bare Pt(111) versus amorphous HfO2 with 6.7 OH per nm², initial uptake of tetrakis(dimethylamido)hafnium after the inhibitor (dimethylamino)trimethylsilane (100 Pa; a full layer wherever it stays), precursor at 10 Pa by transition-state theory on r²SCAN+rVV10 (no better than guessing on published processes) (remark: this method missed its lab check on sticking probabilities; first steps on ideal surfaces, not a film's selectivity; one patch of a glass that a learned potential made; the limits are for a further step that takes 1 s or no time; this approach missed its lab check on selectivity; uptake on HfO2 is rough; uptake on Pt(111) is rough) => minimum log10 ratio of the uptake rate on Pt(111) to that on HfO2 at 150 °C -2.7, minimum log10 ratio of the uptake rate on Pt(111) to that on HfO2 at 250 °C -1.9, upper bound on log10 of the uptake-rate ratio, Pt(111) to HfO2, at 150 °C 10.2, upper bound on log10 of the uptake-rate ratio, Pt(111) to HfO2, at 250 °C 8.7